Calculated properties

Task: estimate the r²SCAN+rVV10 result for Nb2O4BrCl (space group P-1).
Answer: density 4.54 g/cm³, energy above competing phases 7 meV/atom and cohesive energy 5.91 eV/atom

Task: estimate the r²SCAN+rVV10 result for orthorhombic PbCl2.
Answer: density 5.97 g/cm³, energy above competing phases -754 meV/atom and cohesive energy 3.37 eV/atom
When it is measured, the density is 5.85 g/cm³ (293 K) and the cohesive energy is 2.761 eV per atom (298 K).

Q: What does r2SCAN give for SnF2 (space group Fm-3m)?
A: The density is 5.27 g/cm³, the energy above competing phases is 143 meV/atom and the cohesive energy is 3.93 eV/atom.
In the lab, SnF2 (C2/c) shows a cohesive energy of 3.81 eV per atom (heats of formation). In the lab, SnF2 (monoclinic, C2/c) shows a density of 4.87 g/cm³ (293 K).

Task: estimate the r2SCAN result for LuMgCu4 (space group F-43m).
Answer: density 8.44 g/cm³, energy above competing phases -33 meV/atom, cohesive energy 3.84 eV/atom and states at Fermi level 0.41 per eV per atom

Task: estimate the r2SCAN result for Sr2BiGaO6 (space group I4/m).
Answer: density 7.02 g/cm³, energy above competing phases 22 meV/atom and cohesive energy 4.76 eV/atom

Q: What does r2SCAN give for Na2GeTeO6 (space group P2_1/c)?
A: The density is 5.50 g/cm³ and the cohesive energy is 4.11 eV/atom.

Task: estimate the r2SCAN result for PtIn6Ga2O8 (space group Fm-3m).
Answer: density 7.58 g/cm³, energy above competing phases -36 meV/atom and cohesive energy 4.52 eV/atom

Q: What does r²SCAN+rVV10 give for CaHgO2 (space group R-3m)?
A: The density is 6.68 g/cm³, the energy above competing phases is -90 meV/atom and the cohesive energy is 4.12 eV/atom.

Q: What does r2SCAN give for corundum-type Ir2O3?
A: The density is 13.06 g/cm³ and the cohesive energy is 5.03 eV/atom.

Q: What does r²SCAN+rVV10 give for SrCN2 (space group I4/mcm)?
A: The density is 3.86 g/cm³ and the cohesive energy is 5.82 eV/atom.

Task: estimate the optB86b-vdW result for Tl3GaS3 (space group Cmc2_1).
Answer: density 6.76 g/cm³ and energy above competing phases 16 meV/atom

Task: estimate the r2SCAN result for AcBeSi (space group I4_1md).
Answer: density 6.51 g/cm³, energy above competing phases 64 meV/atom, cohesive energy 4.44 eV/atom and states at Fermi level 0.40 per eV per atom